Computed values

With r²SCAN, we obtain for ScNbCN (P-6m2) a formation energy of -1.27 eV per atom.

Calculations on GeSbScSe4 (R3m) with LDA (remark: doubtful: the gap is so narrow that the bands may be crossed or inverted) yield a computed smallest direct gap of 0.189 eV.